DFT results

CH3CH2CH adsorbed on Ru/Si-terminated CsCl-type RuSi(110) was studied in rev-vdW-DF2 (remark: this method missed its lab check), where its E$_f$ (vs. CH$_4$(g), H$_2$(g)) equals 2.35 eV.
Within r2SCAN on HSE06 geometries, the complex formed by a substitutional carbon impurity at the silicon site and a substitutional germanium impurity at the silicon site ($\mathrm{C_{Si}}$–$\mathrm{Ge_{Si}}$) in α-quartz SiO$_2$ (P3$_2$21, #154) (charge -1, spin 1/2, about C1 symmetry, nucleus: Si with 4 O at 1.58 to 1.63 Å, 3.25 Å from the atom with the most spin) (remark: this charge is never the stable one; the isotropic part lacks core polarization) is found to have a Si-29 contact hyperfine constant of -29.4 MHz and a ²⁹Si anisotropic HFCC A$_{aniso}$ (A∥ = A$_{iso}$ + 2A_aniso) of -1.39 MHz.
NbAu$_2$ (P6/mmm, #191) (cell and coordinates from the r²SCAN meta-GGA) was studied in LAK + Boltzmann transport with a constant mean free path (remark: not checked against measurements; the lattice has imaginary phonons at 295 K in one or more functionals), where its [ρ(B) − ρ(0)]/ρ(0) (orbital, B ⊥ J, mean of three axes, Bλ = 100 T nm) equals 0.76 %, its [ρ(B) − ρ(0)]/ρ(0) (orbital, B ⊥ J, mean of three axes, Bλ = 1000 T nm) equals 32 %, its orbital Δρ$_∥$/ρ$_0$ averaged over three axes at Bℓ = 100 T·nm equals 0.14 % and its orbital Δρ$_∥$/ρ$_0$ averaged over three axes at Bℓ = 1000 T·nm equals 2.5 %.
Within ωB97X-D3(BJ), gaseous PF3⁻ (doublet, anion of: phosphorus trifluoride) (remark: the ion is at best metastable) is found to have a Hirshfeld charge on P of -0.05 e, a lowest Hirshfeld partial charge on any F atom of -0.36 e, a max. Hirshfeld charge on one F atom of -0.23 e, a Hirshfeld spin population on the P atom of 0.80 and a Hirshfeld spin population on each F atom of 0.07.
Within r2SCAN, tetragonal-phase Hf$_{0.5}$Zr$_{0.5}$O$_2$ with space group P42/nmc (in-plane cell vectors of the polar phase's (011) plane scaled by +1% biaxial strain, own orientation of lowest energy, one special quasi-random Hf$_{16}$Zr$_{16}$O$_{64}$ cell) (remark: not checked against measurements) is found to have an ε$_∞$ (mean) of 4.85.
Within r2SCAN+rVV10, an unsupported 8-cation-layer HfO$_2$ (100) slab cleaved from the tetragonal P42/nmc phase (top and bottom surfaces each with 3 HCl added per 37 Å², Miller indices of the 3.6 × 3.6 × 5.2 Å cell) (remark: not checked against measurements) is found to have a surface stress component parallel to the 5.16 Å lattice vector (positive = tensile) of -2.13 N/m, a surface stress component perpendicular to the 5.16 Å axis (positive in tension) of 0.99 N/m and an absolute off-diagonal component of the surface stress tensor, with one axis along the 5.16 Å cell edge of 0.08 N/m.
An O atom (neighbours Ga at 1.80 Å (which has 4 O), In at 2.16 Å (5 O), In at 2.18 Å (6 O); 3.27 Å from the defect) at an O vacancy (charge +1; the missing O was bonded to 3 In and 1 Zn; nearest metals Zn at 1.9 Å, In at 2.1 Å, In at 2.2 Å, In at 2.8 Å and Zn at 3.0 Å) in amorphous indium gallium zinc oxide with an atomic ratio of In:Ga:Zn = 5:1:3 was studied in HSE06 on r2SCAN geometries (remark: a learned potential made the glass; it may ionize in a larger cell; this form is never the stable one in HSE06), where its s-orbital spin population in the atom's PAW sphere equals 0.008 electrons and its n$_p$↑ − n$_p$↓ within the atomic PAW sphere equals 0.035 electrons.
an isolated system of one neutral phosphorus atom and one neutral sulfur atom (best candidate found for the electronic ground state) was studied in scalar-relativistic r2SCAN, where its HOMO level at 0.125 Å separation equals -2.89 eV, its HOMO level at 0.15 Å separation equals -2.69 eV, its HOMO level at 0.2 Å separation equals -2.10 eV, its HOMO level at 0.25 Å separation equals -5.67 eV, its HOMO level at 0.3 Å separation equals -7.59 eV and its HOMO level at 0.35 Å separation equals -8.10 eV.
Within PBEsol on r2SCAN+rVV10 geometries, the Ba$_3$Hf$_2$O$_7$ member of the Ruddlesden-Popper homologous series (I4/mmm film, (001) orientation, biaxial strain of 0%, a ≤ b along the ideal Ruddlesden-Popper axes) (remark: not checked against measurements) is found to have a mean Born dynamical charge of barium in the a direction of 2.64 e, an average Born dynamical charge of Ba along b of 2.64 e, a site-averaged BEC of Ba along c of 2.90 e, a mean Born dynamical charge of hafnium in the a direction of 5.76 e, an average Born dynamical charge of Hf along b of 5.76 e and a site-averaged BEC of Hf along c of 5.38 e.
the SiBrCl$_2$/TiSi(210) adsorption system (Si-terminated surface, crystal axes chosen so that b < c < a) was studied in r2SCAN+rVV10//rev-vdW-DF2 (remark: the same calculation in rev-vdW-DF2 missed its lab check), where its ΔE$_{form}$ (ref. HCl(g), SiH$_4$(g), HBr(g), H$_2$(g)) equals -4.08 eV.
The ledge along [010] on the (100)-oriented surface of Ir (Fm$\bar{3}$m, #225) (obtained from the unreconstructed stepped (301) surface with single-layer steps and 5.8 Å terraces) was studied in r2SCAN+rVV10 on rescaled PBEsol geometries (remark: this method missed its lab check), where its energy to form one repeat length of step edge equals 534 meV and its step line energy equals 138.8 meV/Å.
Within HSE06 on r2SCAN+rVV10 geometries, Mg+Nb co-substituted rocksalt GaN (cation-site fractions: 25% Mg, 12.5% Nb) (relaxed lattice parameters and positions (zero stress), one Ga$_{30}$Mg$_{12}$Nb$_6$N$_{48}$ SQS, no configurational averaging) (remark: not checked against measurements) is found to have a valence band edge relative to the wurtzite VBM, with levels aligned at the anions of -0.29 eV and a conduction band minimum relative to that of the wurtzite phase, anion-aligned of -0.11 eV.
Within B3LYP-D4/C-PCM with no outer waters, the water-solvated [Cu(NO$_3$)(H$_2$O)$_3$] complex (tetrahedral, singlet, ligand bound by 1 O; ligand, in any protonation state: nitrate) is found to have a largest harmonic vibrational wave number ν̃ of 3834 cm-1.
Within r2SCAN, an In atom (bonded to 6 O; 3.94 Å from the defect) at an O vacancy (charge 0; the missing O was bonded to 2 In and 1 Ga; nearest metals Ga at 1.6 Å, In at 1.8 Å, In at 2.4 Å, Ga at 3.3 Å and Zn at 3.4 Å) in a-InGaZnO$_4$ (cooling rate 3 K/ps) (remark: not checked against measurements; a learned potential made the glass; with the core hole its sign may differ) is found to have an initial-state In 1s binding energy relative to the average for indium in the defect-free film of 0.19 eV and an In 1s BE shift (initial state only, same atom, defective minus pristine) of -0.06 eV.
Within transition-state theory on r2SCAN+rVV10, the reaction [C2H3O2]* + Hf(OtBu)4 → OtBu* + [C2H3O2]Hf(OtBu)3 (Hf(OtBu)4 = tetrakis(tert-butoxo)hafnium) at a full inhibitor layer of acetic acid (bound by AcOH + NH2* → C2H3O2* + NH3; 4.3 per nm²), less one molecule per cell, on amorphous Si3N4 with 4.3 NH2 and 4.3 NH per nm² (1.16 nm² cell, gas at 10 Pa) (remark: not checked against measurements; an unconfirmed saddle; crowded by its periodic images; its edge-sharing tetrahedra may be unusually reactive; one patch of a glass that a learned potential made; the slab has a lower form; with estimated vibrations) is found to have a log10 A (s⁻¹), reaction from the adsorbed state, 250 °C of 13.1 and a base-10 logarithm of the unimolecular rate constant from the adsorbed state in s⁻¹ at 250 °C of -18.4.
An O atom (bonded to 2 Ga and 1 Zn; to 1 In, 2 Ga and 1 Zn without the defect; 2.79 Å from the defect) at interstitial H (charge -1; as a hydroxyl; nearest metals In at 2.5 Å, Zn at 2.5 Å, In at 2.9 Å, Zn at 3.0 Å and In at 3.2 Å) in amorphous indium gallium zinc oxide with an atomic ratio of In:Ga:Zn = 2:2:1 was studied in r2SCAN (remark: not checked against measurements; a learned potential made the glass; metals trap two of the electrons, and in HSE06 such forms are almost never as stable as charge +1; includes a lasting rearrangement of the glass; without the cell's charged background, about 0.2 eV higher per unit of positive charge; with the core hole its sign may differ), where its initial-state O 1s binding energy relative to the average for oxygen in the defect-free film equals -0.63 eV and its O 1s BE shift (initial state only, same atom, defective minus pristine) equals -0.23 eV.